hybrid DFT (HSE06) run on zinc-blende indium monophosphide (F-43m, no. 216), substitutional O impurity at the P site (O_P), charge 0, spin 1/2, about Td symmetry, nucleus: P with 4 In at 2.56 to 2.57 Å, 8.32 Å from the atom with the most spin, mean of 12 alike (remark: the isotropic part lacks core polarization) finished: A_iso(³¹P) = 24.0 MHz, anisotropic part of the ³¹P hyperfine tensor, (A∥ − a_iso)/2 = 1.68 MHz
PBEsol on HSE06 geometries run on zinc-blende gallium monophosphide (F-43m, no. 216), vacancy on the P sublattice (V_P), charge 0, spin 1/2, about Cs symmetry, nucleus: P with 4 Ga at 2.35 to 2.38 Å, 4.57 Å from the atom with the most spin, mean of 2 alike (remark: this charge is never the stable one; the isotropic part lacks core polarization; in a test radical the isotropic part was over 25% off the all-electron value) finished: A_iso(³¹P) = 97.5 MHz, anisotropic part of the ³¹P hyperfine tensor, (A∥ − a_iso)/2 = 11.9 MHz
hybrid DFT (HSE06) run on quartz (silicon(IV) oxide) (P3221, no. 154), N–P defect pair (N_O–P_Si), charge -1, spin 1/2, about C1 symmetry, nucleus: P with 1 N at 1.56 Å and 3 O at 1.65 to 1.79 Å, part of the defect and with the most spin (remark: this charge is never the stable one; the isotropic part lacks core polarization) finished: A_iso(³¹P) = 2833 MHz, anisotropic part of the ³¹P hyperfine tensor, (A∥ − a_iso)/2 = 138 MHz
hybrid DFT (HSE06) run on β-trisilicon tetranitride (P63/m, no. 176), C–P defect pair (C_N–P_Si), charge -1, spin 1/2, on the N site with 3 Si at a mean 1.74 Å, about Cs symmetry, nucleus: P with 1 C at 1.71 Å and 3 N at 1.73 to 1.82 Å, part of the defect and with the most spin (remark: this charge is never the stable one; the isotropic part lacks core polarization) finished: A_iso(³¹P) = 2885 MHz, anisotropic part of the ³¹P hyperfine tensor, (A∥ − a_iso)/2 = 112 MHz
PBEsol on HSE06 geometries run on zinc-blende Si0.5Ge0.5 (F-43m, no. 216), P–vacancy defect pair (P_Si–V_Si), an ordered alloy, charge 0, spin 1/2, about C1 symmetry, nucleus: P with 4 Ge at 2.38 to 2.44 Å, part of the defect, 4.58 Å from the atom with the most spin (remark: the ground state is unsure; the isotropic part lacks core polarization; in a test radical the isotropic part was over 25% off the all-electron value) finished: A_iso(³¹P) = 7.79 MHz, anisotropic part of the ³¹P hyperfine tensor, (A∥ − a_iso)/2 = 1.37 MHz
r2SCAN on HSE06 geometries run on wurtzite zinc monoxide, substitutional P impurity at the O site (P_O), charge 0, spin 1/2, about C1 symmetry, nucleus: P with 4 Zn at 2.26 to 2.29 Å, part of the defect and with the most spin (remark: the isotropic part lacks core polarization) finished: A_iso(³¹P) = 117 MHz, anisotropic part of the ³¹P hyperfine tensor, (A∥ − a_iso)/2 = 195 MHz
r2SCAN on HSE06 geometries run on monoclinic hafnium(IV) oxide (P21/c, no. 14), substitutional P impurity at the O site (P_O), charge 0, spin 1/2, on the O site with 3 Hf at a mean 2.08 Å, about C1 symmetry, nucleus: P with 4 Hf at 2.42 to 2.78 Å and 3 O at 2.59 to 2.76 Å, part of the defect and with the most spin (remark: this charge is never the stable one; the isotropic part lacks core polarization) finished: A_iso(³¹P) = 205 MHz, anisotropic part of the ³¹P hyperfine tensor, (A∥ − a_iso)/2 = 237 MHz
DD-PBE0 on HSE06 geometries run on alpha-gallium mononitride, P–vacancy defect pair (P_N–V_N), charge 0, spin 1/2, about Cs symmetry, nucleus: P with 4 Ga at 2.21 to 2.26 Å, part of the defect, 3.57 Å from the atom with the most spin (remark: the isotropic part lacks core polarization) finished: A_iso(³¹P) = -18.9 MHz, anisotropic part of the ³¹P hyperfine tensor, (A∥ − a_iso)/2 = -1.38 MHz
hybrid DFT (HSE06) run on 4H-SiC (P63mc), P on Si's site next to a vacancy of Si, 4H polytype, charge 0, spin 3/2, on the hexagonal site of Si and the quasi-cubic site of Si, about Cs symmetry, nucleus: P with 4 C at 1.75 to 1.84 Å, part of the defect, 4.91 Å from the atom with the most spin (remark: the isotropic part lacks core polarization) finished: A_iso(³¹P) = -14.4 MHz, anisotropic part of the ³¹P hyperfine tensor, (A∥ − a_iso)/2 = -0.39 MHz
hybrid DFT (HSE06) run on w-aluminium nitride, substitutional P impurity at the N site (P_N), charge +3, spin 1/2, about C1 symmetry, nucleus: P with 1 N at 1.78 Å and 4 Al at 2.22 to 2.51 Å, part of the defect and with the most spin (remark: a lower, rearranged state exists; the isotropic part lacks core polarization) finished: A_iso(³¹P) = 63.6 MHz, anisotropic part of the ³¹P hyperfine tensor, (A∥ − a_iso)/2 = 214 MHz
hybrid DFT (HSE06) run on α-aluminum(III) oxide, substitutional P impurity at the Al site (P_Al), charge +1, spin 1/2, about C3 symmetry, nucleus: P with 3 O at 1.64 Å, part of the defect and with the most spin (remark: this charge is never the stable one; the isotropic part lacks core polarization) finished: A_iso(³¹P) = 5991 MHz, anisotropic part of the ³¹P hyperfine tensor, (A∥ − a_iso)/2 = 145 MHz